Computed values

Q: What does DFT (r2SCAN) give for BaHfN2 (I-42d)?
A: The formation energy from the elements is -1.51 eV per atom.